film of CuGaS₂(110) on RbDyO₂(101̄4) by r2SCAN+rVV10 with HSE06 band edges (remark: 4f levels left out) -> valence band discontinuity ΔE_v (positive if higher in CuGaS₂) 0.899 eV, conduction band discontinuity ΔE_c (positive if higher in CuGaS₂) -1.95 eV